Calculated properties

1. BiCaIO2 in Cmcm, no. 63, substitutional N on the O site (NO), site fraction 1/12: HSE06 hybrid DFT (remark: doubtful: it includes the strain energy of another functional's geometry) ΔE_sub 5.21 eV
2. Sr2RuRhGe2 (strontium ruthenium rhodium germanide) in P-4m2, no. 115, neutral vacancy on the Sr sublattice (VSr), 24-atom supercell: DFT (PBEsol) density of states within about 0.4 eV of the Fermi energy 0.469 states/eV per atom
3. MgAc2O4 (magnesium actinium oxide) in I4/mmm, no. 139: DFT (PBEsol) mh* (harmonic average over directions) 1.431 mₑ, modulus of rigidity (Hill average) 79.38 GPa, E_VRH 200.6 GPa, single-crystal elastic constant C11 256.3 GPa, single-crystal elastic constant C12 62.97 GPa
4. W-Cr-Al compound WCr4Al in F-43m, no. 216: DFT (PBEsol) density of states within about 0.4 eV of the Fermi energy 0.683 states/eV per atom